HfTi4N4 (space group C2/m), face: (1 0 1), rich: N by r2SCAN meta-GGA => E_surf of the energetically preferred (101) termination in the N-rich limit 1.66 J m⁻², work function Φ of the lowest-energy (101) surface termination at the N-rich limit 3.01 eV